First-principles data

[r2SCAN+rVV10//rev-vdW-DF2] reaction Mo(CH2CHCH2)Cp(CO)2(g) + 7 N2H4(g) → Mo(s) + CH3CHCH2(g) + 5 HCN(g) + 2 CO(g) + 9 NH3(g) (remark: this method missed its lab check, putting depositions too far uphill): ZPE-uncorrected reaction energy (electronic energies only) = -1.21 eV, free energy change of the reaction at 200 °C, 1 bar of each gas = -8.87 eV, free energy change of the reaction at 300 °C, 1 bar of each gas = -10.29 eV, free energy change of the reaction at 400 °C, 1 bar of each gas = -11.69 eV
[RPBE//rev-vdW-DF2] reaction Ni(CH2CHCH2)Cp(g) + 16 H2O(g) → Ni(s) + 8 CO2(g) + 21 H2(g) (remark: this method missed its lab check, putting depositions too far uphill): ZPE-uncorrected reaction energy (electronic energies only) = 5.52 eV, free energy change of the reaction at 200 °C, 1 bar of each gas = -3.99 eV, free energy change of the reaction at 300 °C, 1 bar of each gas = -5.22 eV, free energy change of the reaction at 400 °C, 1 bar of each gas = -6.51 eV